niobium phosphide (I41md), cleavage along the (001) plane, isostructural with NbAs, split between atomic planes initially 1.91 Å apart, exposing Nb on one face and P on the opposite face; r²SCAN (remark: not checked against measurements; r2SCAN probably overstates the clean faces' magnetism); sum of the unrelaxed surface energies of the two cleavage faces (γ_1 + γ_2): 4.81 J m⁻²; theoretical cohesive strength for rigid-block separation: 33.1 GPa; crack opening at the maximum of the traction–separation curve: 0.6 Å; unrelaxed cleavage energy per broken bond: 1.67 eV
gallium oxide (C2/m), cleavage along the (101) plane, β-Ga2O3 structure, b < c < a, β = 104°, corrugated cleavage with an interlock depth of 1.27 Å, both surfaces Ga-terminated; PBEsol on rescaled r2SCAN geometries (remark: not checked against measurements; this cut was chosen for its relaxed work, and a flat one may break fewer bonds); sum of the unrelaxed surface energies of the two cleavage faces (γ_1 + γ_2): 5.28 J m⁻²; σ_max of the rigid traction–separation curve (estimated at the r²SCAN peak position): 42.2 GPa
titanium dioxide (P42/mnm), cleavage along the (111) plane, rutile-type, corrugated fracture surface, 0.24 Å interlock between the two sides, O-terminated both sides; r2SCAN+rVV10 on r2SCAN geometries (remark: not checked against measurements; may depend on the slab's thickness; this cut was chosen for its relaxed work, and a flat one may break fewer bonds); sum of the unrelaxed surface energies of the two cleavage faces (γ_1 + γ_2): 6.71 J m⁻²